We ran DFT-PBEsol on Fe7Pt6Pd [P4/mmm] and found that its elastic constant C13 is 168.6 GPa, its elastic constant C33 is 338.8 GPa, its elastic constant C44 is 129.4 GPa, its largest spin moment on one atom is 2.946 μB and its Poisson's ratio (Hill average) is 0.294.
We ran DFT-r2SCAN on the neutral gold vacancy (site 1 of 4) in Au$_4$Ga$_3$Sn$_3$ [P3m1, No. 156] (40-atom cell, chemical potentials of the pure elements) (remark: doubtful) and found that its defect formation energy is 0.54 eV.
When the (10-10) surface plane of In$_6$N$_3$PAs$_2$ [P31m, No. 157] (11.5 Å thin film) is calculated with DFT-r2SCAN, the mean distance to the nearest neighbour is 2.246 Å, the distance between the film's outermost nuclei is 11.07 Å and the shortest distance between two atoms is 2.065 Å.
When KGeF$_2$I [P2$_1$/m, No. 11] is calculated with DFT-PBEsol (remark: doubtful), the mean electron mass is 0.34 electron masses.
When the (11-20) surface plane of Ba$_2$CuZn [R3m, No. 160] (8.9 Å thin film) is calculated with r²SCAN+SOC, the density of states within about 0.2 eV of the Fermi level is 0.946 states/eV per atom.
We ran DFT-r2SCAN on a vanadium substitutional on titanium in Ti$_2$CAs [R-3m, No. 166] (1 out of 14) and found that its lattice constant a is 3.228 Å, its lattice constant c is 17.67 Å, its mean distance from the doped site to its 3 nearest neighbours is 2.097 Å and its change in volume per atom is -0.789 %.
We ran r²SCAN+rVV10 on Sc3CoCu2 [P4/mmm] and found that its density of states within about 0.2 eV of the Fermi level is 0.616 states/eV per atom, its spin polarisation near the Fermi level is 11.30 % and its largest spin moment on one atom is 1.272 μB.
When the neutral silver vacancy in ScAgZn$_2$ [Fm-3m, No. 225] (32-site supercell) is calculated with DFT-r2SCAN, the mean outward shift of the defect site's first shell of neighbours is -0.100 Å and the largest shift of a host atom is 0.100 Å.
When a cadmium substitutional on magnesium (site 2 of 3) in Mg$_6$LaCu$_2$ [P4/mmm, No. 123] (1 out of 24) is calculated with BLYP (remark: doubtful: it includes the strain energy of another functional's geometry), the substitution energy is -0.40 eV.
When a germanium substitutional on tin (site 5 of 5) in Zr$_4$NbNi$_5$Sn$_5$ [R3m, No. 160] (1 out of 15) is calculated with DFT-HSE06, the density of states within about 0.4 eV of the Fermi level is 0.209 states/eV per atom.
We ran rev-vdW-DF2 on an isolated sheet of Pt$_3$TeS$_4$Se (remark: doubtful) and found that its ionization potential is 5.47 eV.
When the (110) surface plane of AuSn$_5$P$_4$ [I4/mmm, No. 139] (11.1 Å thin film) is calculated with DFT-PBEsol, the surface energy is 0.49 J/m².